AuCs3Sn4 in Pmmn by hybrid DFT (HSE06) => theoretical band gap 1.07 eV